LiCuS (space group P42/mmc), (101) surface, 9.5 Å film by DFT-r2SCAN → valence band maximum below the vacuum level 3.51 eV
InN$_{3}$ScY(100) (space group Imm2), 5.0 Å film by PBE+rVV10L → E$_{vac}$ − E$_{F}$ 3.91 eV
Ruddlesden–Popper O$_{7}$Sr$_{3}$Ti$_{2}$, Ca-for-Sr substitution (12-fold site), 1 in 6 by LAK (remark: doubtful: it includes the strain energy of another functional's geometry) → energy of substitution 0.47 eV
ordered PbSe$_{0.5}$Te$_{0.5}$(11-20) (space group R-3m), 9.0 Å film by DFT (LDA) → conduction band minimum below the vacuum level 4.10 eV
rock-salt AlAs(001) (space group Fm-3m), 7.9 Å film by DFT-PBEsol → E$_{vac}$ − E$_{F}$ 4.85 eV
TeSeO6 (space group C2), sheet, 1 layer by PBE+D3(BJ) → energy of cleavage 0.23 J/m²
AlAs$_{2}$Ga$_{3}$Sb$_{2}$ (space group R3m), neutral vacancy on the Sb sublattice (next to 4 Ga), 32-atom cell by DFT-r2SCAN → theoretical HOMO-LUMO gap 0.000 eV
CHf$_{4}$N$_{3}$ (space group C2/m) by revTPSS → density of states within about 0.4 eV of the Fermi energy 0.255 states/eV per atom
BaFe$_{2}$S$_{3}$(110) (space group Cmcm), 6.6 Å film by DFT-PBEsol (remark: doubtful) → E$_{vac}$ − E$_{F}$ 3.44 eV
ordered Zn$_{0.5}$Cd$_{0.5}$Te (space group P-4m2) by DFT-r2SCAN → θ$_{D}$^el 190.1 K
Al$_{5}$Ni$_{2}$ (space group C2/m) by DFT-r2SCAN → theoretical E$_{gap}$ 0.00 eV
AsGaNi$_{2}$(100) (space group Pmn2$_{1}$), 10.4 Å film by DFT (LDA) → E$_{vac}$ − E$_{F}$ 4.95 eV
S$_{4}$TaW (space group P-6m2), neutral vacancy on the S sublattice (next to 3 Ta), 24-atom cell by rev-vdW-DF2 → average displacement of first-nearest-neighbor atoms away from the defect site 0.154 angstrom, largest host-atom relaxation distance 0.329 angstrom
B$_{2}$CLuNi$_{2}$ (space group I4/mmm) by DFT-r2SCAN → mean atomic volume 10.4 Å^3/atom
SnSi3 (space group C2/m) by MACE-MPA-0 (machine-learned potential) → mean atomic volume 23.7 Å^3/atom
Co$_{4}$NbTi (space group F-43m) by DFT-r2SCAN → density of states within about 0.4 eV of the Fermi energy 1.186 states/eV per atom, spin polarization near E$_{F}$ 4.85 %, largest local magnetic moment (spin contribution) 1.485 μB
AlCu$_{2}$InO$_{4}$ (space group R-3m), Zn-for-Al substitution, 1 in 4 by DFT-PBEsol → energy of substitution 4.10 eV
ordered Ga$_{0.5}$Al$_{0.5}$N (space group P3m1), neutral vacancy on the Al sublattice (site 2 of 3), 48-atom cell, from the pure elements by PET-OMat-S (machine-learned potential) → formation enthalpy 8.46 eV
GeP$_{6}$Si$_{5}$, 2D form by HSE06@PBE (remark: doubtful: the result may have an error that comes from the set-up or the analysis) → conduction band minimum below the vacuum level 3.67 eV
Co$_{6}$Cu (space group R-3m) by DFT-PBEsol → heat of formation 0.05 eV per atom
Al$_{2}$As$_{5}$Ga$_{4}$N (space group Pm), neutral As-on-Ga antisite defect (site 1 of 4), 24-atom cell by DFT-r2SCAN → average displacement of first-nearest-neighbor atoms away from the defect site 0.089 angstrom, largest host-atom relaxation distance 0.236 angstrom
BiTeI (space group P3m1), sheet, 2 layers by PBE+D3(BJ) (remark: doubtful) → conduction band minimum below the vacuum level 3.84 eV
ordered Cd$_{0.5}$Zn$_{0.5}$O (space group P3m1), neutral Zn-on-Cd antisite defect, 36-atom cell, from the pure elements by DFT-PBE (remark: doubtful: it includes the strain energy of another functional's geometry) → formation enthalpy -1.32 eV
cubic O$_{3}$SrTi (space group Pm-3m), neutral vacancy on the Sr sublattice, 35-atom cell, from the pure elements by DFT-PBEsol → formation enthalpy 8.78 eV
BCoFe(010) (space group Ima2), 5.0 Å film by DFT-PBEsol → surface energy per unit area 3.58 J/m²
In7SnSb6As2 (space group Fmm2), close pair by DFT-PBE (remark: doubtful) → net spin magnetic moment per cell 0.497 μB, largest local magnetic moment (spin contribution) 0.035 μB, pairwise interaction energy ΔE$_{int}$ (positive = repulsive) 0.370 eV
In$_{3}$Lu(111) (space group Pm-3m), 10.4 Å film by revPBE+D3(BJ) → E$_{vac}$ − E$_{F}$ 3.88 eV
CGeSn$_{2}$ (space group R3m), P-for-Ge substitution, 14.3% P by DFT-PBE → density of states within about 0.4 eV of the Fermi energy 0.205 states/eV per atom
AlBiGaSb, (11-20) thin film, about 9 Å thick (on the ordered crystal's own axes), with As for the outermost Bi by PBE+D3(BJ) → valence band maximum below the vacuum level 4.72 eV
MoSeTe (space group P-3m1) by PBE+D2 → mean atomic volume 22.8 Å^3/atom
PbS$_{2}$Zn (space group R3m) by WC → electron effective mass 0.29 m_0
Ga$_{4}$In$_{3}$P$_{7}$ (space group P1), Sn-for-In substitution (site 2 of 3), 1 in 6 by DFT-PBEsol → energy of substitution 1.11 eV